crystal, symmetry, functional, remark, result
MgTiNi₂Bi₂, No. 122, r2SCAN, signs depend on the cell's orientation, piezoelectric modulus d14 -5.3 pC/N; piezoelectric modulus d36 -4.9 pC/N
Sc₄Ti₃O₁₂, No. 1, r2SCAN, signs depend on the cell's orientation, piezoelectric modulus d21 4.6 pC/N; piezoelectric modulus d22 4.3 pC/N; piezoelectric modulus d23 -4.2 pC/N; piezoelectric modulus d24 -0.7 pC/N; piezoelectric modulus d25 -5.4 pC/N; piezoelectric modulus d26 -13.9 pC/N
Cd2ZnTe3, Cc, r²SCAN+rVV10 and r²SCAN, signs depend on the cell's orientation, piezoelectric modulus d11 -1.1 pC/N; piezoelectric modulus d12 1.1 pC/N; piezoelectric modulus d13 0.1 pC/N; piezoelectric modulus d15 -1.1 pC/N; piezoelectric modulus d24 -1.7 pC/N; piezoelectric modulus d26 2.2 pC/N
Bi₃MnO₇, No. 6, r²SCAN+U and HSE06, signs depend on the cell's orientation, piezoelectric modulus d11 10.4 pC/N; piezoelectric modulus d12 5.9 pC/N; piezoelectric modulus d13 -1.3 pC/N; piezoelectric modulus d15 10.6 pC/N; piezoelectric modulus d24 11.8 pC/N; piezoelectric modulus d26 10.0 pC/N
Cd₄BeSe₅, No. 82, r²SCAN+rVV10 and r²SCAN, signs depend on the cell's orientation, piezoelectric modulus d14 6.1 pC/N; piezoelectric modulus d15 4.0 pC/N; piezoelectric modulus d31 2.5 pC/N; piezoelectric modulus d36 5.5 pC/N
Ca₄SbPO, No. 107, r2SCAN, signs depend on the cell's orientation, piezoelectric modulus d15 -1.4 pC/N; piezoelectric modulus d31 -1.8 pC/N; piezoelectric modulus d33 8.5 pC/N
MgS, No. 160, r2SCAN, signs depend on the cell's orientation, piezoelectric modulus d15 -9.1 pC/N; piezoelectric modulus d22 -1.3 pC/N; piezoelectric modulus d31 -3.4 pC/N; piezoelectric modulus d33 7.1 pC/N
BaCrSeO₆, No. 5, r²SCAN and HSE06, signs depend on the cell's orientation, piezoelectric modulus d34 3.9 pC/N; piezoelectric modulus d36 3.3 pC/N
GeV3O9, Cc, r²SCAN+U and HSE06, signs depend on the cell's orientation, piezoelectric modulus d11 -2.1 pC/N; piezoelectric modulus d12 1.0 pC/N; piezoelectric modulus d13 -0.2 pC/N; piezoelectric modulus d15 -1.0 pC/N; piezoelectric modulus d24 0.3 pC/N; piezoelectric modulus d26 0.9 pC/N
CuGaTeSe, No. 9, r²SCAN+rVV10 and r²SCAN, signs depend on the cell's orientation, piezoelectric modulus d11 -0.4 pC/N; piezoelectric modulus d12 0.2 pC/N; piezoelectric modulus d13 -0.1 pC/N; piezoelectric modulus d15 1.6 pC/N; piezoelectric modulus d24 -1.5 pC/N; piezoelectric modulus d26 1.1 pC/N
Sr₂SnSeS₃, No. 40, r²SCAN+rVV10 and r²SCAN, signs depend on the cell's orientation, piezoelectric modulus d15 -38.0 pC/N; piezoelectric modulus d24 22.9 pC/N; piezoelectric modulus d31 -13.5 pC/N; piezoelectric modulus d32 7.1 pC/N; piezoelectric modulus d33 7.2 pC/N
KLaSiSe₄, No. 4, r²SCAN+rVV10 and r²SCAN, signs depend on the cell's orientation, piezoelectric modulus d34 -3.3 pC/N; piezoelectric modulus d36 3.1 pC/N